According to r²SCAN+rVV10, CsTaO3 (R3m, #160) has a volume of 14.4 Å³/atom.